{"formula": "pristine TiN(100)", "case": "reaction [C2H5S2]* + Ru(EtCp)2 → EtCp* + [C2H5S2]Ru(EtCp)* (Ru(EtCp)2 = bis(ethylcyclopentadienyl)ruthenium) at a full inhibitor layer of 1,2-ethanedithiol (bound by ethanedithiol → C2H5S2* + ½ H2; 3.4 per nm²), less one molecule per cell,, 1.78 nm² supercell", "xc": "r2SCAN+rVV10", "remark": "an unconfirmed saddle; other bonds change too; the reference layer relaxed to a lower form", "q_Bader of the reacting Ti atom at the transition state [e]": 1.85, "q_Bader of the reacting S atom at the transition state [e]": -0.53, "q_Bader of the reacting Ru atom at the transition state [e]": 0.67}
{"formula": "pristine TiC(100)", "case": "reaction Mo(CO)6 → Mo(CO)5* + CO*, 1.21 nm² supercell", "xc": "r2SCAN+rVV10", "remark": "the saddle may be that of another motion", "q_Bader of the reacting Ti atom at the transition state [e]": 1.75, "q_Bader of the reacting Mo atom at the transition state [e]": 1.30}